First-principles data

amorphous In-Zn oxide (In:Zn = 1:5), O atom (neighbours Zn at 1.94 Å (which has 4 O), Zn at 1.97 Å (5 O), Zn at 2.10 Å (5 O), In at 2.12 Å (6 O)), defect-free, quenched sample 2, 1 eV broadening, energy scale calibrated to ZnO's measured peak; LAK with a full core hole on r2SCAN geometries (remark: not checked against measurements; a learned potential made the glass); σ_peak (O K-edge absorption, 1st of 2 peaks) 0.93 Mb; σ_peak (O K-edge, 2nd of 2 peaks) 1.00 Mb
lanthanum interstitial in amorphous ZrSiO4, +3 charge state, average over supercells; HSE06 on r2SCAN geometries (remark: not checked against measurements; a learned potential made the glass); activation barrier for moving 10 Å from the ground-state site 3.19 eV
hafnium mononitride (space group Fm-3m), Bi_Hf, rich limits from the elemental reference phases or the onset of spontaneous vacancy formation, neglecting secondary compound phases; DFT (r2SCAN) (remark: not checked against measurements); dissolution energy of Bi from bulk Bi (Hf-rich) 7.61 eV; dissolution energy of Bi from bulk Bi (N-rich) 6.72 eV
the reaction HCl* → Cl* + H* on Si-terminated NbSi2(10-12) precovered with 13.7 O per nm², 1.53 nm² cell; harmonic transition-state theory on rev-vdW-DF2 (remark: this method missed its lab check on clean surfaces' barriers; the surface itself rearranges; the layer rearranges into a lower form than its reference; an adsorbed state may be short-lived; only a state on top of the layer, and a chemisorbed one may have been missed; the layer has a lower arrangement that the search missed; counts from the reactant's rearranged layer; the top may be too high, as its layer is in a higher form than the reactant's; may include a further rebuilding of the surface; a lower path, on which other bonds change too, may exist; no saddle, as the path falls straight to the products); log10 kf(200 °C) in s⁻¹ 11.0; log10 kf(300 °C) in s⁻¹ 11.0; log10 kf(400 °C) in s⁻¹ 11.0
monoclinic ZrO2 (space group P21/c), N on O's site next to Y on Zr's site, charge +3, spin 1/2, on the O site with 3 Zr at a mean 2.09 Å, about C1 symmetry, nucleus: Y with 6 O at 2.16 to 2.35 Å, part of the defect, 3.63 Å from the atom with the most spin; hybrid DFT (HSE06) (remark: the isotropic part lacks core polarization); ⁸⁹Y HFC principal value (smallest in magnitude) -0.09 MHz; intermediate-magnitude principal value of the ⁸⁹Y hyperfine tensor -0.10 MHz; ⁸⁹Y principal hyperfine coupling constant (largest in magnitude) -0.47 MHz
MgCl2(10-14), reaction Mg(dmae)* + Cl* + Hdmae(g) → Mg(dmae)2* + HCl(g) (dmae = 2-dimethylaminoethoxide) at a top Mg atom (originally bonded to 5 Cl), in-plane supercell area: 1.56 nm2; RPBE//r2SCAN+rVV10 (remark: not checked against measurements); energy change on ligand uptake 0.38 eV
GaAlAs2:C (P-4m2, [C] = 6.8×10²⁰ cm⁻³, 3.12% of As sites), long-range-ordered alloy, regularly spaced neutral dopants, constrained to the pristine r2SCAN cell, no SO coupling; HSE06 on r2SCAN geometries (remark: not checked against measurements); E(lowest split CBM level, doped) − E_CBM(undoped) -0.138 eV; spectral weight of the lowest level of the split conduction band edge 24 %; E(2nd-lowest split CBM level, doped) − E_CBM(undoped) 0.064 eV; spectral weight of the second-lowest CBM-derived level 74 %
amorphous In-Ga-Zn-O (In:Ga:Zn = 1:3:2), O atom (neighbours Ga at 1.84 Å (which has 4 O), Ga at 1.86 Å (4 O), In at 2.24 Å (5 O); 2.74 Å from the defect) at an O vacancy holding one H (charge +1; as H on metal; the missing O was bonded to 2 In and 1 Ga; nearest metals In at 1.9 Å, In at 2.1 Å, Ga at 2.8 Å, Zn at 3.3 Å and Ga at 3.4 Å); HSE06 ΔSCF on r2SCAN geometries (remark: not checked against measurements; a learned potential made the glass; without the cell's charged background, about 0.2 eV higher per unit of positive charge); O 1s chemical shift in binding energy, referenced to the average of all O sites in the defect-free film 0.44 eV
amorphous InGaO_x (In/Ga = 1/5), Ga atom (bonded to 5 O; to 4 O without the defect; 3.50 Å from the defect) at interstitial H (charge -1; as H on metal; nearest metals Ga at 1.5 Å, In at 2.2 Å, Ga at 2.7 Å, Ga at 3.1 Å and Ga at 3.2 Å); HSE06 on r2SCAN geometries (remark: such values missed their lab check; a learned potential made the glass; usually not the lowest form at this charge); NQCC C_Q for Ga-71 18.5 MHz
reaction Al(N(CH3)2)2(Me-amd)* → Al(N(CH3)2)2* + Me-amd* on Al-terminated Ni2Al3(10-11), Me-amd: N,N'-dimethylacetamidinate; rev-vdW-DF2 (remark: this method missed its lab check; the barrier may be far too high, as the path may not begin at the reactant's lowest pose; no saddle, as the path falls straight to the products); peak energy of the proposed reaction pathway with respect to the adsorbed reactant 0.46 eV; apparent activation energy along the proposed path, relative to the reactant in the gas phase -2.74 eV
bare Si(111), with adatoms and rest atoms (2×2), C atom (bonded to 3 H and C) of intact adsorbed acetic acid, coverage 0.65 per nm²; r2SCAN ΔSCF on r2SCAN+rVV10 geometries (remark: not checked against measurements; the real surface's full reconstruction is left out; at best metastable, as a reacted form is lower; a bond of the surface opens); C 1s core-level shift with respect to C bound to 3 H and another C in gaseous AcOH -1.91 eV; initial-state contribution to the C 1s core-level shift relative to C bonded to 3 H and C in gas-phase AcOH 0.18 eV; C 1s BE shift due to final-state effects (ref. C bound to 3 H and C in AcOH vapour) -2.09 eV
nickel, Ni-vacancy-assisted migration of Ni-site Mg, path: the lowest for long-range travel; DFT (PBEsol) (remark: the same calculation in RPBE missed its lab check); migration volume (positive if pressure raises the barrier) 1.5 Å³; dE_m/dε for in-plane biaxial strain, (111) plane (ε > 0 in tension, min. over orientations) -39 meV/%; maximum ∂Em/∂ε_biax over orientations, (111) plane, tensile strain positive -23 meV/%; minimum strain derivative of the migration barrier over orientations, uniaxial stress along [100] (tensile strain positive) -91 meV/%; upper limit over orientations of the slope of hopping barrier versus tensile strain, uniaxial loading along [100] 55 meV/%
InP (space group F-43m), Te on P's site at the In core of the 90° Shockley partial, Burgers vector 1/6⟨112⟩, line along ⟨110⟩, glide plane (111), core structure: glide set, with the double-period reconstruction, one defect per 16.7 Å of line; DFT (r2SCAN) (remark: this method missed its lab check in Si; includes the potential of a charged line, which depends on the cell); binding energy to the dislocation in charge state +1 (positive = attractive) 0.54 eV
SiH3Cl* → SiH2Cl* + H* on tetragonal WSi2(112), Si-terminated, 4.8 CH3 nm⁻² precoverage, periodic surface cell of 1.24 square nanometres; RPBE//rev-vdW-DF2 (remark: the surface itself rearranges; the layer rearranges into a higher form than its reference, and a lower one may exist; the clean surface's value is doubtful; it binds differently on the clean surface); transition-state destabilisation relative to the clean surface, both energies referenced to the gas (positive = less stable) 1.67 eV
BN (space group F-43m), Mg on B's site next to a vacancy of B, charge -1, spin 1/2, about C1 symmetry, nucleus: B with 4 N at 1.53 to 1.58 Å, 1.53 Å from the atom with the most spin; r2SCAN on HSE06 geometries (remark: the ground state is unsure; in a test radical the isotropic part was over 25% off the all-electron value); ¹¹B isotropic HFCC -18.2 MHz; ¹¹B anisotropic hyperfine constant b (A∥ = a + 2b) 2.64 MHz
vacant O site in amorphous In–Zn oxide (In:Zn = 2:1), S3 (168-atom structural model); HISS (remark: a learned potential made the glass; not checked against measurements; corrected for the glass's own relaxation); energy of the conduction band minimum relative to the (+2/0) transition level, between each charge state's most favourable site -0.32 eV